First-principles data

MACE-MPA-0 (machine-learned potential) gives Ba2CoOsO6 in Fm-3m (remark: not the ground state) a bulk modulus of 105 GPa.
PBEsol+SOC gives CoPtNi2 in P4/mmm a calculated band gap of 0.00 eV.
PBEsol gives SmYCo in Immm (-0.5% biaxial strain in the (100) plane) (remark: doubtful) a longest distance from Y to its first shell of neighbours of 2.754 Å and a strain normal to the (100) plane of 0.336 %.
r2SCAN predicts that CuAlF6 in P3 (remark: doubtful) has a net magnetic moment of 0.16 μB/atom.